At the rev-vdW-DF2 level, COOH on Rh(211) with 1.7 preadsorbed MeCp ligands per nm² (supercell area of 1.78 nm²) (remark: the layer has a lower arrangement that the search missed) shows a net adsorbate charge (Bader partitioning of the electron density) of -0.35 e, a work-function difference between the surface with and without the adsorbate of 0.14 eV and a wavenumber of the stiffest harmonic adsorbate mode of 3516 cm-1.

According to rev-vdW-DF2, Cp on Pt(111) has a net adsorbate charge (Bader partitioning of the electron density) of 0.13 e, a work function change upon adsorption at one adsorbate per 1.29 nm² of -0.98 eV and a wavenumber of the stiffest harmonic adsorbate mode of 3100 cm-1.

At the rev-vdW-DF2 level, atomic H adsorbed on Al/Rh-terminated RhAl(110) precovered with 7.9 P per nm² (1.01 nm² cell) (remark: the surface itself rearranges; the layer rearranges into a lower form than its reference; the search may have missed a lower arrangement of the layer) shows a net adsorbate charge (Bader partitioning of the electron density) of -0.40 e, a work-function difference between the surface with and without the adsorbate of -0.21 eV and a wavenumber of the stiffest harmonic adsorbate mode of 2201 cm-1.

At the rev-vdW-DF2 level, COOH adsorbed on Ru(0001) precovered with 1.9 chd per nm² (1.59 nm² cell, chd: 1,3-cyclohexadiene) shows a net adsorbate charge (Bader partitioning of the electron density) of -0.50 e, a work-function difference between the surface with and without the adsorbate of 0.14 eV and a wavenumber of the stiffest harmonic adsorbate mode of 3495 cm-1.

At the r2SCAN+rVV10 level, GaCl3 on clean monoclinic HfO2(-111) (intact molecule, surface coverage 0.76 nm^-2) shows a Bader net charge on the adsorbed molecule or its fragments of -0.09 e and an E_vac(after adsorption) − E_vac(before adsorption) of 0.65 eV.

According to rev-vdW-DF2, AlI3 on Al/Sc-terminated Al3Sc(111) with 5.2 preadsorbed I atoms/nm² (supercell area of 1.16 nm²) (remark: an adsorbed state may be short-lived) has a net adsorbate charge (Bader partitioning of the electron density) of -0.70 e, a work-function difference between the surface with and without the adsorbate of 0.55 eV and a wavenumber of the stiffest harmonic adsorbate mode of 311 cm-1.

According to rev-vdW-DF2, CHOH on CO/Ir(111) at a precoverage of 7.8 CO/nm² (supercell area of 1.03 nm²) (remark: the layer rearranges into a higher form than its reference, and a lower one may exist) has a net adsorbate charge (Bader partitioning of the electron density) of 0.15 e, a work-function difference between the surface with and without the adsorbate of -0.18 eV and a wavenumber of the stiffest harmonic adsorbate mode of 3285 cm-1.

According to rev-vdW-DF2, CoCp(CO)2 adsorbed on Si-terminated CoSi2(111) precovered with 5.4 CH3 per nm² (1.49 nm² cell) (remark: the surface itself rearranges) has a net adsorbate charge (Bader partitioning of the electron density) of -1.41 e, a work-function difference between the surface with and without the adsorbate of -0.23 eV and a wavenumber of the stiffest harmonic adsorbate mode of 3143 cm-1.

According to r2SCAN+rVV10, BF3 on fluorinated m-ZrO2(-111), surface F density 18.0 × 10¹⁴ cm⁻² (intact molecule, surface coverage 0.75 nm^-2) (remark: the surface is metastable, as it has a lower form; a bond of the surface opens) has a Bader net charge on the adsorbed molecule or its fragments of 0.01 e and an E_vac(after adsorption) − E_vac(before adsorption) of 0.47 eV.

At the rev-vdW-DF2 level, Ru(C6H6) adsorbed on the Al-terminated RuAl(100) surface precovered with 9.3 Al atoms/nm² (supercell area of 1.07 nm²) shows a net adsorbate charge (Bader partitioning of the electron density) of -1.85 e, a work-function difference between the surface with and without the adsorbate of -0.94 eV and a wavenumber of the stiffest harmonic adsorbate mode of 3099 cm-1.

According to rev-vdW-DF2, RhCl3 adsorbed on Si-terminated MnP-type RhSi(011) (axes b < a < c) precovered with 7.6 Cl per nm² (1.58 nm² cell) (remark: the layer rearranges into a higher form than its reference, and a lower one may exist; an adsorbed state may be short-lived) has a net adsorbate charge (Bader partitioning of the electron density) of -1.43 e, a work-function difference between the surface with and without the adsorbate of -0.04 eV and a wavenumber of the stiffest harmonic adsorbate mode of 314 cm-1.

According to r2SCAN+rVV10, N2* on rutile TiO2(110) fluorinated with 5.2 on-top and 5.2 bridging F per nm² (intact molecule, surface coverage 0.87 nm^-2) (remark: the surface is metastable, as it has a lower form) has a Bader net charge on the adsorbed molecule or its fragments of 0.01 e and an E_vac(after adsorption) − E_vac(before adsorption) of -0.02 eV.